First-principles data

| formula | system | functional | remark | Fermi level relative to the valence band maximum [eV] | increase in the optical absorption threshold energy [eV] | electron effective mass from the plasma frequency [m_e] | unscreened Drude plasma energy [eV] |
|---|---|---|---|---|---|---|---|
| In2O3 (Ia-3) with Hf on 6.25% of the In sites (1.9×10²¹ cm⁻³) | periodic array of neutral dopants, site beside 6 O, at the undoped r2SCAN lattice, site symmetry 2, no spin-orbit coupling | r2SCAN | the same calculation in HSE06 missed its lab check; another form is close in energy, and other methods may prefer it | 3.415 | 1.792 | 0.481 | 2.34 |